Simulation summary

TASK on r²SCAN+rVV10 geometries gives a ferroelectric o-phase (Pca21) Hf0.5Zr0.5O2 (001) layer between two grounded Mo (110) contacts (8 cation planes thick, ordered alloy, bcc Mo strained to fit the film, abrupt single-domain model, polarization relative to cubic fluorite, Pt replacing the metal in the top electrode's first plane, P pointing toward the top interface) (remark: not checked against measurements; an electrode reconstructed) a shift of the top interface's electron barrier from the unmodified interface's of 1.87 eV. PBEsol on r²SCAN+rVV10 geometries gives a ferroelectric o-phase (Pca21) Hf0.5Zr0.5O2 (111) layer between two grounded Ru (0001) contacts (6-cation-layer film, cation-ordered, strained hcp Ru electrodes matching the film, abrupt single domain, cubic fluorite taken as zero polarization, Ta in place of Ru in the top electrode's first plane, the top interface at the tail of P) (remark: not checked against measurements; an electrode reconstructed) a shift of the top interface's electron barrier from the unmodified interface's of -0.51 eV.